DFT results

formula & space group & method & result \\
\hline
LiBaNb$_2$O$_6$F & I$\bar{4}$m2 & DFT (r2SCAN) & hole mass (in the ab plane) 1.1 m_e \\
KScO$_2$ & P6$_3$/mmc & DFT (r2SCAN) & hole mass (in the ab plane) 1.4 m_e; hole mass (along c) 34 m_e \\
Li$_3$Mn$_2$FeO$_6$ & C2/m & r2SCAN+U & hole mass (along b) 0.77 m_e; hole mass (along a) 4.9 m_e \\
C$_{13}$H$_{13}$BrN$_2$O$_2$ & P2$_1$ & r2SCAN+rVV10 & hole mass (along b) 6.1 m_e; hole mass (along a) 38 m_e \\
C$_{15}$H$_9$Br$_3$N$_2$O$_2$ & P1 & r2SCAN+rVV10 & hole mass (along a) 2.9 m_e; hole mass (at 13° from [1−1−1]) 15 m_e \\
orthorhombic lanthanum rhodate & - & DFT (r2SCAN) & hole mass (along b) 1.4 m_e; hole mass (along c) 2.6 m_e; hole mass (along a) 3.7 m_e \\
C$_4$H$_9$CaCl$_2$N$_3$O$_{11}$ & P$\bar{1}$ & r2SCAN+rVV10 & hole mass (at 8° from [101]) 4.5 m_e; hole mass (at 15° from [10−1]) 17 m_e \\
InAlF$_4$ & I4/mcm & DFT (r2SCAN) & hole mass (in the ab plane) 3.6 m_e; hole mass (along c) 26 m_e \\
K$_2$NaFeO$_3$ & Cmme & r2SCAN+U & hole mass (along b) 11 m_e; hole mass (along a) 14 m_e; hole mass (along c) 32 m_e \\
Ba$_2$OAtF & C2/m & r2SCAN+rVV10 & hole mass (along b) 2.2 m_e \\
K$_4$HoAc$_3$S$_8$ & R$\bar{3}$m & r2SCAN+rVV10 & hole mass (in the ab plane) 1.4 m_e; hole mass (along c) 4.2 m_e \\
BaB$_2$Se$_4$ & Cccm & r2SCAN+rVV10 & hole mass (along b) 0.57 m_e; hole mass (along c) 0.82 m_e; hole mass (along a) 0.85 m_e \\
Al$_2$GeO$_4$F$_2$ & Pnma & DFT (r2SCAN) & hole mass (along c) 1.3 m_e; hole mass (along b) 4.1 m_e; hole mass (along a) 5.4 m_e \\
Tl2TeO2F4 & C2/m & r2SCAN+rVV10 & hole mass (along b) 0.89 m_e; hole mass (at 10° from the normal to the bc plane) 5.7 m_e; hole mass (at 10° from c) 8.1 m_e \\
RbLaMgBr$_6$ & P$\bar{3}$1c & r2SCAN+rVV10 & hole mass (in the ab plane) 12 m_e; hole mass (along c) 5.7 m_e \\
K$_2$Na(CO$_3$)(HCO$_3$)·2H$_2$O & Pnma & r2SCAN+rVV10 & hole mass (along a) 13 m_e; hole mass (along c) 14 m_e \\